Simulation summary

(10-10)-oriented hexagonal Ga2Ir surface [P-62m, No. 189], 12.3 Å film by r2SCAN -> workfunction 4.8 eV
hexagonal C2GeHf4Zn [P-6m2, No. 187], Ta at the Hf position (site 2 of 2), 1 in 16 by HSE06 -> substitution energy 0.2 eV
monoclinic Ga2MgN4Sn [Pm, No. 6], C at the N position (next to 3 Ga and 1 Mg), 1 in 16 by HSE06 -> cell parameter a 5.321 Å, b lattice parameter 3.314 Å, cell length c 5.762 Å, mean distance between the dopant and its 4 nearest neighbours 2.073 Å, volumetric strain based on volume per atom 1.000 %
orthorhombic BaO3Ti [Amm2, No. 38], Ce at the Ba position, 1 in 6 by HISS (remark: doubtful: the moment doesn't fit the electron count, so bands are partly filled on this k-mesh) -> calculated maximum gap around the Fermi energy 3.683 eV, calculated energy gap between occupied and unoccupied states 0.000 eV, total spin magnetic moment of the cell 0.750 μB, max. atomic spin moment m_s 0.969 μB [experiment: undoped BaO3Ti (perovskite, P4mm): band gap 3.3 eV (approximate)]
orthorhombic AlN3Sc2 [Pmmn, No. 59], In at the Sc position (site 2 of 2), 1 in 16 by LDA (remark: doubtful: it includes the strain energy of another functional's geometry) -> substitution energy 4.9 eV
InO4V-I, Ge at the In position (site 2 of 2), 1 in 4 by HLE17 -> total spin magnetic moment of the cell 1 μB, max. atomic spin moment m_s 0.400 μB
(110)-oriented monoclinic MoW5 surface [C2/m, No. 12], 9.0 Å film by r2SCAN+SOC -> workfunction 4.1 eV
VHf2Se4S2 [C2/m] by LDA (remark: doubtful: it includes the strain energy of another functional's geometry) -> VHf2Se6–VHf2S6 mixing energy (P-31m endmembers as reference) 1.637 meV atom⁻¹